BiAgLa$_{2}$ (P4/mmm, #123), neutral vacancy on the Bi sublattice, 32-atom cell, chemical potentials of the pure elements | PET-OMAD-S (machine-learned potential) | formation enthalpy 2.59 eV
Sn6GeO8 (P63mc), neutral Ge interstitial, 30-atom cell, from the pure elements | HSE (remark: doubtful: it includes the strain energy of another functional's geometry) | formation enthalpy 3.14 eV
SnGa$_{2}$In$_{2}$O$_{8}$ (C2/m, #12), neutral vacancy on the O sublattice (next to 1 In and 2 Sn), 39-atom cell, chemical potentials of the pure elements | r²SCAN+D3(BJ) | formation enthalpy 3.99 eV
CuRb$_{4}$Si$_{2}$O$_{7}$ (P$\bar{1}$, #2), neutral vacancy on the O sublattice (site 3 of 4), 28-atom cell, chemical potentials of the pure elements | optPBE-vdW (remark: doubtful: it includes the strain energy of another functional's geometry) | formation enthalpy 5.52 eV
Fe6Al2B (P-62m), neutral N interstitial, 27-atom cell, from the pure elements | GGA-PBEsol | formation enthalpy 0.00 eV
AgKCl$_{3}$ (C2/c, #15), neutral vacancy on the Ag sublattice, 30-atom cell, chemical potentials of the pure elements | PET-OMat-S (machine-learned potential) (remark: doubtful: it relaxed to a cell whose proportions differ from the given one's by over 8%) | formation enthalpy 2.18 eV
BiHgAs (P3m1, #156), neutral Bi on the As site, 27-atom cell, chemical potentials of the pure elements | GGA-PBEsol | formation enthalpy 0.22 eV
Al$_{3}$ZrSc$_{12}$ (P4/mmm, #123), neutral vacancy on the Al sublattice (site 2 of 2), 32-atom cell, chemical potentials of the pure elements | GGA-PBEsol | formation enthalpy 3.36 eV
Cd$_{3}$SSe$_{2}$ (P3m1, #156), neutral vacancy on the Se sublattice (site 3 of 4), 36-atom cell, chemical potentials of the pure elements | PET-MAD-S 1.6 (machine-learned potential) | formation enthalpy 3.11 eV
CaOCl, neutral Cl vacancy in a sheet, 24-atom cell, from the pure elements | GGA-PBEsol | formation enthalpy 2.48 eV
AlInCu$_{2}$S$_{2}$Se$_{2}$ (C2, #5), neutral vacancy on the Al sublattice, 32-atom cell, chemical potentials of the pure elements | GGA-PBEsol | formation enthalpy 3.41 eV
Ta2WSe2Te4 (P3m1), neutral Ta vacancy (site 2 of 2), 36-atom cell, from the pure elements | r²SCAN (remark: doubtful: it includes the strain energy of another functional's geometry) | formation enthalpy 1.75 eV